compound	symmetry	system	theory	remark	result
La11Ni4In9	Cmmm	-	PBE	-	formation energy -0.51 eV per atom
delta-WN	P-6m2	under uniaxial strain of +1% in the [1-100] direction	PET-OMat-S (machine-learned potential)	without LO-TO splitting	highest zone-center phonon frequency 389 cm⁻¹
K4CdP2	R-3m	on the lattice of K4ZnP2	PBEsol	doubtful	mean electronic relative permittivity 4.991; long-wavelength refractive index (mean over directions) 2.234
Li13Sn5	P-3m1	under uniaxial strain of +1.6% in the [1-100] direction	PBE	-	density of states within about 0.4 eV of the Fermi level 0.190 states/eV per atom